Computed values

DFT-HSE06 run on hexagonal InGeSb (No. 186) finished: mean atomic volume = 27 Å^3/atom
SevenNet-0 (machine-learned potential) run on MgBeZn2Te4 (P3m1) finished: formation energy per atom = -0.5 eV atom⁻¹